Computed values

| Formula | Case | Theory | Remark | Result |
|---|---|---|---|---|
| CHOH adsorbed on Mo(110) precovered with 10.7 CO per nm² | 1.12 nm² cell | r2SCAN+rVV10//rev-vdW-DF2 | the same calculation in rev-vdW-DF2 missed its lab check on clean surfaces | ΔE_form with CH₄, H₂O and H₂ gases as the energy reference 1.71 eV |
| AlHI adsorbed on Al/Cu-terminated η2-CuAl (001) (b < c < a axis convention) | - | r2SCAN+rVV10//rev-vdW-DF2 | the same calculation in rev-vdW-DF2 missed its lab check | ΔE_form with Al(s) and HI(g) as reference states -2.05 eV |
| Ir(cod)Cp adsorbed on Ir(111) precovered with 5.6 CO per nm² | 1.61 nm² cell, cod: 1,5-cyclooctadiene | r2SCAN+rVV10//rev-vdW-DF2 | the same calculation in rev-vdW-DF2 missed its lab check on clean surfaces | formation energy (against Ir(cod)Cp(g)) -1.48 eV; ΔE_ads relative to the clean surface (positive = weaker adsorption) 0.08 eV |
| CoF adsorbed on Co/Si-terminated CoSi2(110) | - | rev-vdW-DF2 | this method missed its lab check; some starts fell apart, so it may be short-lived | reaction energy of formation from solid cobalt, gaseous HF and gaseous H₂ 0.01 eV |
| Al(CH3CH(CH2)CH3)(EtCp) adsorbed on Al/Ru-terminated RuAl(110) | - | RPBE//rev-vdW-DF2 | the same calculation in rev-vdW-DF2 missed its lab check; an adsorbate's ring lies on the surface, and has nearly left its metal; some starts fell apart, so it may be short-lived | reaction energy of formation from solid aluminum, gaseous CH₄ and gaseous H₂ 10.23 eV |
| atomic O adsorbed on Rh(211) precovered with 7.5 C per nm² | 1.07 nm² cell | rev-vdW-DF2 | this method missed its lab check on clean surfaces; the surface itself rearranges; the search may have missed a lower arrangement of the layer; may include a further rebuilding of the surface | reaction energy of formation from gaseous H₂O and gaseous H₂ 0.48 eV; ΔE_ads relative to the clean surface (positive = weaker adsorption) 0.39 eV |
| an O vacancy in amorphous In-Mg oxide (In:Mg = 5:1) | mean over sites, Fermi level at the conduction band minimum, against ½O2 | HSE06 (relaxed in HSE06) | a learned potential made the glass; not checked against measurements; some of its traps are shallow in r2SCAN, and may ionise in a larger cell | E_f (q = 0) 3.28 eV |
| self-trapped holes (a peroxide at charge +2) in amorphous In-Zn oxide (In:Zn = 5:1) | averaged over sites at the VBM, E_F = E_C, relative to the pristine film | HISS | a learned potential made the glass; not checked against measurements, and a related check on crystals missed | E_f (q = +2) 2.71 eV |
| interstitial O near the interface of SiO2 on Si(110) | 1.2 Å into the Si from interface 2, bonded to 2 Si at charge 0, bonded to 2 Si at charge -2, Fermi level at the VBM of Si, against O2 molecules | HISS | one site in one model; its rebonding leaves an atom further out short of a bond; not checked against measurements | E_f (q = -2) 1.79 eV |
| interstitial O in amorphous In-Ga-Zn oxide (In:Ga:Zn = 4:1:1) | at a site where it rests at charge 0 as a peroxide ion, with O bonded to Zn at 2.01 Å, In at 2.21 Å, In at 2.65 Å, and O bonded to In at 2.20 Å, In at 2.26 Å, Fermi level at the conduction band minimum, against ½O2 | HISS | a learned potential made the glass; not checked against measurements, and a related check on crystals missed; one site in one model | E_f (q = -2) -1.65 eV |
| AlH(CH3) adsorbed on Al-terminated Al3Ta(110) precovered with 5.7 I per nm² | 1.4 nm² cell | RPBE//rev-vdW-DF2 | the same calculation in rev-vdW-DF2 missed its lab check on clean surfaces; the layer rearranges into a higher form than its reference, and a lower one may exist; an adsorbed state may be short-lived | ΔE_form with Al(s) and CH₄(g) as reference states 0.51 eV; ΔE_ads relative to the clean surface (positive = weaker adsorption) 0.13 eV |
| extra oxygen atom in an interstitial position near the Al₂O₃/SiC(0001) boundary (4H polytype) | 0.4 Å into the amorphous Al2O3 from interface 2, the C face, (000-1), of 4H-SiC against Al2O3, bonded to 3 Si at charge +2, bonded to 2 Al + 1 C at charge -2, Fermi level at the VBM of 4H-SiC, against O2 molecules | DFT-r2SCAN | one site in one model; includes a wider rearrangement of the stack; the defect moves or rebonds away from this site; not checked against measurements | E_f (q = -2) -0.97 eV |
| SiH3SiHSiH3 adsorbed on Si-terminated C54-TiSi2(111) precovered with 3.9 (Cp) per nm² | surface cell area 1.82 nm² | optB88-vdW//rev-vdW-DF2 | the same calculation in rev-vdW-DF2 missed its lab check on clean surfaces; the layer rearranges into a higher form than its reference, and a lower one may exist; the layer has a lower arrangement that the search missed | reaction energy of formation from gaseous SiH₄ and gaseous H₂ 0.98 eV |
| surface-bound Mo(NH₃)(PF₃)₄ on (001)-oriented, Mo/N-terminated beta-phase Mo₂N | - | rev-vdW-DF2 | this method missed its lab check; some starts fell apart, so it may be short-lived | formation energy E_f with respect to solid molybdenum and gaseous HF, PH₃, NH₃ and H₂ -9.68 eV |
| interstitial oxygen near the interface between amorphous HfO₂ and monolayer MoS₂ | 3.7 Å into the amorphous HfO2 from interface 2, bonded to 1 Hf + 1 O at charge +1, bonded to 3 Hf at charge -2, Fermi level at the VBM of monolayer MoS2, against O2 molecules | r2SCAN+rVV10 | one site in one model; not converged with the cell's size; its depth differs with its charge; not checked against measurements | E_f (q = -1) 1.91 eV |
| interstitial F in amorphous In-Ga-Zn oxide (In:Ga:Zn = 3:1:1) | at a site where it rests at charge -1 as a fluoride ion, with F bonded to In at 2.11 Å, In at 2.24 Å, Fermi level at the conduction band minimum, against ½F2 | DD-PBE0 | a learned potential made the glass; not checked against measurements; one site in one model | E_f (q = -1) -3.29 eV |
| Al(iPr-amd)I adsorbed on Al/Cu-terminated θ-CuAl2(101) | iPr-amd: N,N'-diisopropylacetamidinate | rev-vdW-DF2 | this method missed its lab check | formation energy E_f with respect to solid aluminum and gaseous CH₄, NH₃, HI and H₂ 3.21 eV |
| atomic Si adsorbed on Si-terminated Mo3Si(110) precovered with 4.4 Cl per nm² | surface cell area 1.35 nm² | rev-vdW-DF2 | this method missed its lab check on clean surfaces | reaction energy of formation from gaseous SiH₄ and gaseous H₂ -0.43 eV; ΔE_ads relative to the clean surface (positive = weaker adsorption) 0.14 eV |
| atomic Si adsorbed on Ni-terminated δ-Ni2Si(100) (axes b < a < c) precovered with 13.4 Si per nm² | surface cell area 1.05 nm² | r2SCAN+rVV10//rev-vdW-DF2 | the same calculation in rev-vdW-DF2 missed its lab check on clean surfaces | reaction energy of formation from gaseous SiH₄ and gaseous H₂ -0.15 eV |
| interstitial H near the interface of orthorhombic Hf0.5Zr0.5O2(100) on amorphous Al2O3 | 0.1 Å into the amorphous Al2O3 from interface 1, bonded to 1 O at charge +1, bonded to 2 Al at charge -1, Fermi level at the VBM of orthorhombic Hf0.5Zr0.5O2, against H2 molecules | DFT-r2SCAN | one site in one model; its depth differs with its charge; not checked against measurements | E_f (q = -1) 4.14 eV |
| SiHI2 adsorbed on Si-terminated PtSi(011) (axes b < a < c) precovered with 3.8 CH3 per nm² | 1.58 nm² cell | optB88-vdW//rev-vdW-DF2 | the same calculation in rev-vdW-DF2 missed its lab check on clean surfaces | ΔE_form with HI, SiH₄ and H₂ gases as the energy reference -2.75 eV; ΔE_ads relative to the clean surface (positive = weaker adsorption) -0.03 eV |
| O at an interstitial site in amorphous In-Ga oxide (In:Ga = 1:1 at. ratio) | at a site where it rests at charge 0 as a peroxide ion, with O bonded to Ga at 1.89 Å, In at 2.21 Å, and O bonded to In at 2.15 Å, Ga at 2.27 Å, In at 2.37 Å, Fermi level at the conduction band minimum, against ½O2 | HSE06 (relaxed in HSE06) | a learned potential made the glass; not checked against measurements, and a related check on crystals missed; one site in one model | E_f (q = -1) 0.21 eV; E_f (q = -2) -1.09 eV |
| O vacancy close to the interface of a HfO₂/SiO₂ gate stack on Si₀.₇₅Ge₀.₂₅(001) biaxially strained to match Si | 1.3 Å into the amorphous SiO2 from interface 1, the upper (001) face of Si0.75Ge0.25 against SiO2, at a site bonded to 2 Si, Fermi level at the VBM of Si0.75Ge0.25, against O2 molecules | DFT-HSE06 | one site in one model; not checked against measurements | E_f (q = 0) 5.72 eV |
| Al-terminated Ni₂Al₃(101̄1) slab with adsorbed cyclo[CH₂CH₂CH₂CH₂CH] | - | rev-vdW-DF2 | this method missed its lab check | reaction energy of formation from gaseous CH₄ and gaseous H₂ 2.99 eV |
| interstitial H near the interface of amorphous Al2O3 on amorphous SiO2 | 2.6 Å into the amorphous Al2O3 from interface 1, bonded to 1 O at charge +1, bonded to 2 Al at charge -1, Fermi level at the VBM of amorphous Al2O3, against H2 molecules | DFT-r2SCAN | one site in one model; includes a wider rearrangement of the stack; the H stays a proton, with its electrons on the stack's own atoms; not checked against measurements | E_f (q = 0) 1.79 eV |
| Zn on Si's site near the interface of amorphous SiO2 on amorphous InGaZnO4 | 2.3 Å into the amorphous SiO2 from interface 1, at a site bonded to 4 O, Fermi level at the VBM of amorphous InGaZnO4, against hcp Zn and Si | DFT-HSE06 | one site in one model; includes a wider rearrangement of the stack; not converged with the cell's size; a hybrid's energy for a metal is a doubtful reference; not checked against measurements | E_f (q = +2) 5.68 eV; E_f (q = +1) 6.58 eV; E_f (q = 0) 7.97 eV |
| interstitial O in amorphous In-Ga-Zn oxide (In:Ga:Zn = 1:2:1) | at a site where it rests at charge 0 as a peroxide ion, with O bonded to Ga at 1.93 Å, Zn at 1.99 Å, and O bonded to Ga at 1.84 Å, Fermi level at the conduction band minimum, against ½O2 | HSE06 (relaxed in HSE06) | a learned potential made the glass; not checked against measurements, and a related check on crystals missed; one site in one model | E_f (q = 0) 0.82 eV; E_f (q = -1) -0.02 eV; E_f (q = -2) -1.56 eV |
| substitutional Cl on the O site in amorphous In-Zn-O (In:Zn = 1:5) | n-type limit (E_F at the CBM), ½Cl₂ and ½O₂ reservoirs, O site with pre-defect bonds to Zn of 1.94, 1.94, 2.03 and 2.14 Å | DFT-HSE06 | a learned potential made the glass; not checked against measurements; one site in one model; includes a lasting rearrangement of the glass | E_f (q = +1) 0.57 eV |
| Ni(CH3CH(CH2)NC(CH3)NCH(CH3)CH3)(iPr-amd) adsorbed on Ni/Si-terminated NiSi(010) (axes b < a < c) | iPr-amd: N,N'-diisopropylacetamidinate | r2SCAN+rVV10//rev-vdW-DF2 | the same calculation in rev-vdW-DF2 missed its lab check; the surface itself rearranges; some starts fell apart, so it may be short-lived | formation energy (reference phases: Ni(s), CH₄(g), NH₃(g), H₂(g)) 11.59 eV |
| an N vacancy near the interface of Si3N4 on GaN(1-100) | 2.5 Å into the amorphous Si3N4 from interface 2, at a site bonded to 3 Si, Fermi level at the VBM of GaN, against N2 molecules | DFT-HSE06 | one site in one model; not checked against measurements | E_f (q = +2) -1.34 eV; E_f (q = +1) -0.59 eV; E_f (q = 0) 2.50 eV; E_f (q = -1) 6.26 eV |
| O vacancy near the interface of amorphous Al₂O₃ on the (001) surface of bixbyite In₂O₃ | 1.1 Å into the amorphous Al2O3 from interface 2, at a site bonded to 3 Al + 1 In, Fermi level at the VBM of bixbyite In2O3, against O2 molecules | DFT-r2SCAN | one site in one model; a nearby site is lower; a lower state of another sort isn't counted; not converged with the cell's size; a lower structure may be missing; not checked against measurements | E_f (q = +2) -0.46 eV |
| Pt(cyclo[CH₂CH₂CHCHCH₂CHCHCH])(CH₃)₂ surface species on (111)-oriented platinum | - | RPBE//rev-vdW-DF2 | the same calculation in rev-vdW-DF2 missed its lab check; an adsorbate's ring lies on the surface, and has nearly left its metal | reaction energy of formation from solid platinum, gaseous CH₄ and gaseous H₂ 11.64 eV |